Computed values

Crystal & Symmetry & Theory & net spin moment [μB per atom] \\
\hline
tetragonal TiFe2Al5 & #139 & DFT (LDA) & 0.43 \\